DFT results

clean TiN(100) after replacing N with 3 F at 8.4 nm⁻², recoil ejection of F from the surface, outermost F atom with 1 F-Ti bond to the surface, recoil along the outward surface normal, 0.71 nm² cell, 0 K; DFT (r2SCAN); F–Ti bond length to the surface before the recoil: 1.78 Å; Bader charge on the kicked F atom before the kick: -0.63 e; mean Bader charge on the bonded Ti neighbors before the kick: 2.08 e